lanthanum titanium gallium carbide (LaTi$_2$GaC) (space group P4/mmm, #123)
functional: DFT (PBEsol)
DOS within ~0.2 eV of E$_F$: 0.898 states/eV per atom
spin polarisation near the Fermi level: 10.61 %
polycrystalline shear modulus in the Voigt-Reuss-Hill approximation: 48.59 GPa
Hill-averaged Young's modulus: 126.3 GPa
single-crystal elastic constant C11: 222.2 GPa
single-crystal elastic constant C12: 92.64 GPa

lanthanum copper antimonide (LaCuSb) (space group P6$_3$mc, #186), on the lattice of LaPtSb
functional: DFT (r2SCAN)
DOS within ~0.2 eV of E$_F$: 0.877 states/eV per atom
ħω_p (directional average): 3.240 eV
ω$_p$ (basal plane): 3.367 eV
Drude ħω_p (c-axis component): 2.971 eV
direction-averaged ρλ: 15.51 10⁻¹⁶ Ω m²
ρλ figure of merit for basal-plane transport: 15.76 10⁻¹⁶ Ω m²